Simulation summary

## Si(111), with one F on each top Si atom, etch step (*Si)3Si• + BCl3(g) → (*Si)3SiCl + BCl2(g) (the dangling bond taking Cl from BCl3), 1.15 nm² cell
transition-state theory on HSE06-D3(BJ)//r²SCAN+rVV10 with a ωB97M-V cluster correction results
remark: r2SCAN+rVV10 missed its lab check on barriers; semilocal DFT tends to lower or remove radicals' barriers; the products lie above the transition state
lg(r/s⁻¹) per free surface site at 25 °C, starting from the gas at a pressure of 1 Torr: -15.2
lg(r/s⁻¹) per free surface site at 250 °C, starting from the gas at a pressure of 1 Torr: -7.6
lg(r/s⁻¹) per free surface site at 600 °C, starting from the gas at a pressure of 1 Torr: -3.3
log10 of the first-order rate constant in s⁻¹ for reaction of the adsorbed reactant at 25 °C: -9.1
log10 of the first-order rate constant in s⁻¹ for reaction of the adsorbed reactant at 250 °C: 0.3
log10 of the first-order rate constant in s⁻¹ for reaction of the adsorbed reactant at 600 °C: 5.3